DFT results

| compound | symmetry | system | theory | result | measured |
|---|---|---|---|---|---|
| In6TiGa11Sb18 | P1 | - | HSE06 | theoretical width of the largest electronic gap close to E_F 0.772 eV; theoretical E_gap (HOMO-LUMO) 0.772 eV; largest single-site spin moment (m_max) 0.980 μ_B | - |
| Zn6S2TeSe3 | P1, No. 1 | - | HSE06 | average volume per atom 22.9 Å^3/atom | - |
| karrooite (magnesium dititanate) | - | Pb incorporated on the Ti sublattice (PbTi), 1 in 12 | r²SCAN+rVV10 | theoretical width of the largest electronic gap close to E_F 3.231 eV; theoretical E_gap (HOMO-LUMO) 3.231 eV | undoped MgTi2O5 (pseudobrookite, Cmcm): band gap = 3.4 eV |
| lead cadmium tin selenide (Pb2Cd2SnSe5) | R-3m, No. 166 | - | HSE06 | theoretical smallest direct gap 0.936 eV | - |